Computed values

r2SCAN predicts that B incorporated on the In sublattice complexed with an interstitial H atom in ZB indium phosphide (charge state -1) has a Bader charge of P (mean over 3 atoms 2.1 Å from the defect's centre) of -0.73 e, a Bader charge of In (mean over 3 atoms 3.3 Å from the defect's centre) of 0.82 e, a Bader charge of P (one atom 3.4 Å from the defect's centre) of -0.73 e, a Bader charge of P (mean over 3 atoms 3.9 Å from the defect's centre) of -0.82 e, a Bader charge of In (mean over 4 atoms 4.2 Å from the defect's centre) of 0.82 e and a Bader charge of In (mean over 3 atoms 5.1 Å from the defect's centre) of 0.80 e.

r2SCAN gives an interstitial P atom in ZrSi2 (zirconium disilicide) (space group Cmcm) (ground-state configuration, P substitutes on the Si sublattice and kicks the Si atom out, 3 Si + 4 Zr nearest neighbours, Si atoms displaced from ideal positions) a Bader charge of P of -1.32 e and a Bader volume of P of 19.2 Å³.

r2SCAN gives interstitially incorporated P in amorphous TiSi (atom relaxed after insertion at the largest voids, unweighted mean over sites) (remark: a learned potential made the glass) a Bader charge of P (at rest) of -1.67 e, a Bader volume of P (at rest) of 19.1 Å³, a magnetic moment of P (at rest) of 0 μB and a distance from P to its nearest atom (at rest) of 2.29 Å.

r2SCAN gives Hf on Si's site next to P on Si's site in β-Si3N4 (space group P63/m) (charge -3, atom: P with 2 N at 1.83 to 1.84 Å, part of the defect) a Bader charge of P (ground state) of 0.65 e.

r2SCAN predicts that Mg incorporated on the Ga sublattice complexed with an interstitial H atom in 3C-gallium phosphide (charge 0, atom: P with 3 Ga at 2.32 to 2.34 Å and 1 Mg at 2.39 Å, 2.4 Å from the defect) has a Bader charge of P (ground state) of -1.10 e and a change in the Bader charge of P (from the perfect crystal) of -0.30 e.

r2SCAN gives cleavage through a sheet of P on Mo sites in the (100) plane of Mo (space group Im-3m) (2.52 P per nm² or 1 per 4 primitive cells of the plane, neutral cell, cut between atomic planes 1.58 Å apart, with P on the relaxed surface after cleaving) (remark: r2SCAN probably overstates the clean faces' magnetism) a Bader charge of P of -0.98 e, a shortest P-Mo distance of 2.543 Å and a height of P above the outermost host atom of -0.12 Å.

r2SCAN on r2SCAN+rVV10 geometries predicts that a P atom (bonded to 3 O and C) of intact adsorbed BuPO3H2 on surface-hydroxylated m-ZrO2(-111) (4.5 OH_br/nm²) (areal coverage of 0.75 per square nanometer) (remark: at best metastable, as a reacted form is lower) has a Bader charge of P (ground state) of 3.50 e, a Bader charge of P (with the core hole, counting its charge) of 2.80 e and an adsorbate's gain of Bader electrons with the core hole (which overstates the charge transfer) of 0.15.